Within RPBE, cubic Al [Fm3̄m, cubic] (under uniaxial strain perpendicular to (111), in-plane lattice parameters fixed) (remark: past the first instability in r2SCAN) is found to have a true stress σ at a tensile strain of 18% of 9.93 GPa, a true stress σ at a tensile strain of 21% of 10.3 GPa, a true stress σ at a tensile strain of 24% of 10.4 GPa, a true stress σ at a tensile strain of 27% of 10.5 GPa, a true stress σ at a tensile strain of 30% of 10.4 GPa and a true stress σ at a tensile strain of 33% of 10.2 GPa.
Within RPBE, an ordered substitutional alloy with Sc occupying 1/6 of the Ga sites in GaN [P6₃mc, hexagonal] (wurtzite phase, neutral Ga₅ScN₆ cell with P31m symmetry, under uniaxial tensile stress in the [0001] direction) is found to have a true stress σ at a tensile strain of 13.8% of 22.8 GPa and a true stress σ at a tensile strain of 15% of 20.2 GPa.